First-principles data

Calculations on the I_1 stacking fault on (0001) in Ru (elemental ruthenium) (P6₃/mmc) (under 3% tensile strain along the plane's normal, counting the work against that constant stress) with RPBE on r2SCAN geometries (remark: not checked against measurements) yield a fault energy per unit area of 238 mJ/m². With HSE06 on r2SCAN geometries, we obtain for the intrinsic stacking fault (ISF) on (111) in BAs (boron monoarsenide) (F4̄3m) (under 3% tensile strain along the plane's normal, counting the work against that constant stress) (remark: not checked against measurements) a fault energy per unit area of 17.8 mJ/m². Calculations on an intrinsic (111) stacking fault in compositionally disordered zinc-blende Ga₀.₇₅Al₀.₂₅Sb (without segregation) with PBEsol on r2SCAN geometries (remark: the same calculation in r2SCAN missed its lab check) yield a stacking fault energy of 37.4 mJ/m². Calculations on the coherent twin boundary on (111) in InSb (F-43m) (a rotation twin, under 3% compressive strain along the plane's normal, counting the work against that constant stress) with HSE06 on r2SCAN geometries (remark: not checked against measurements) yield a fault energy per unit area of 19.5 mJ/m². With r²SCAN, we obtain for the (112̄0) inversion domain boundary with the IDB* structure in GaN (gallium mononitride) (P6₃mc) (remark: not checked against measurements) a fault energy per unit area of 375 mJ/m². With HSE06 on r2SCAN geometries, we obtain for the anion-centered coherent twin boundary (CTB) on (111) in MgO (magnesium monoxide) (Fm3̄m) (remark: not checked against measurements) a fault energy per unit area of 686 mJ/m². Calculations on the deformation-type intrinsic stacking fault (I2) on (0001) in InAs (indium monoarsenide) (P6₃mc) with HSE06 on r2SCAN geometries yield a fault energy per unit area of -27.2 mJ/m². With r²SCAN, we obtain for the (110) antiphase boundary in GaP (gallium monophosphide) (F4̄3m) (after sliding sideways from the ideal structure, under 2% tensile biaxial strain in the plane) (remark: not checked against measurements) a fault energy per unit area of 547 mJ/m². Calculations on the (112) coherent twin boundary in Mo (molybdenum) (Im3̄m) (under 3% tensile strain along the plane's normal, counting the work against that constant stress) with r²SCAN (remark: not checked against measurements) yield a fault energy per unit area of 548 mJ/m². Calculations on the intrinsic stacking fault (ISF) on (111) in ZnSe (zinc monoselenide) (F4̄3m) with r²SCAN (remark: this method missed its lab check) yield a fault energy per unit area of 19.0 mJ/m² and an unrelaxed fault energy of 19.4 mJ/m². With r²SCAN, we obtain for the intrinsic stacking fault on (111) in BN (F-43m) (with 10×10²⁰ free electrons per cm³) (remark: not checked against measurements) a fault energy per unit area of 268 mJ/m². With HSE06 on r2SCAN geometries, we obtain for the intrinsic stacking fault (ISF) on (111) in C (carbon) (Fd3̄m) (under 3% compressive strain along the plane's normal, counting the work against that constant stress) (remark: not checked against measurements) a fault energy per unit area of 562 mJ/m². Calculations on the (110) antiphase boundary in GaSb (gallium(III) antimonide) (F4̄3m) (under 3% tensile strain along the plane's normal, counting the work against that constant stress) with PBEsol on r2SCAN geometries (remark: not checked against measurements) yield a fault energy per unit area of 166 mJ/m². With RPBE on r2SCAN geometries, we obtain for the I_1 stacking fault on (0001) in Re (rhenium) (P6₃/mmc) (remark: not checked against measurements) a fault energy per unit area of 52.3 mJ/m². Calculations on the extrinsic stacking fault on (111) in Rh (Fm-3m) with RPBE on r2SCAN geometries (remark: not checked against measurements) yield a fault energy per unit area of 186 mJ/m². Calculations on the antiphase boundary on (110) in ZnS (F-43m) (after sliding sideways from the ideal structure) with r²SCAN (remark: not checked against measurements) yield a fault energy per unit area of 2539 mJ/m².